First-principles data

When tetragonal PdV<sub>2</sub> [P4/nmm] is calculated with PBEsol+DMFT, the largest long-lived d-shell local moment in the paramagnetic state is 0.287 μB, the max. d-shell μ<sub>inst</sub> is 1.956 μB and the quasiparticle mass enhancement 1/Z is 1.274.